GGA-PBEsol run on InAlNSb (P3m1) finished: formation enthalpy = -0.01 eV per atom
GGA-PBEsol run on Cd₅Zn₅S₂Te₈ (Cm), biaxially strained by +1% in the (100) plane finished: unit-cell edge length a = 35.36 Å, cell parameter along the b axis = 4.384 Å, c = 7.602 Å, mass density = 5.576 g cm⁻³, mean nearest-neighbour distance = 2.608 Å, distance from cadmium to the closest atom in its first coordination shell = 2.513 Å
r²SCAN run on strontium digallide (P6/mmm), uniaxial [11̄00] strain of +1.6% finished: DOS near E_F (about ±0.2 eV) = 0.394 states/eV per atom, average Fermi velocity = 5.902 10⁵ m/s, total energy per atom referenced to zero strain = 2.298 meV/atom, uniaxial stress (+ tensile, − compressive) = 1.784 GPa
GGA-PBEsol run on Ga₃Se₂S, freestanding sheet finished: VBM depth below vacuum = 5.95 eV
DFT-LDA run on SiC₃ (P4̄m2), biaxially strained by +1.5% in the (001) plane finished: atomic volume = 8.1 Å^3/atom
optB88-vdW run on WTaSe2Te2 (P3m1) (remark: doubtful: it includes the strain energy of another functional's geometry) finished: formation enthalpy = -0.35 eV per atom
r2SCAN+D3(BJ) run on In2Ga2N3As (P3m1), at 3 GPa finished: atomic volume = 15.5 Å^3/atom
GGA-PBE run on Ba₃Ti₂SnO₉ (Cmmm), at p = 10 GPa (remark: doubtful) finished: hole eff. mass (directional harmonic avg.) = 1.192 mₑ